PBE0-D3(BJ) run on the gas-phase reaction NbHCl4 → NbCl4 + H finished: Nb-H distance to the leaving ligand in the reactant = 1.706 Å, total Wiberg-Mayer bond order to the leaving ligand = 0.84, relaxed force constant of the bond that breaks = 216 N/m, Bader charge on the leaving ligand in the reactant = -0.27 e, electronic dissociation energy to unrelaxed fragments = 231 kJ/mol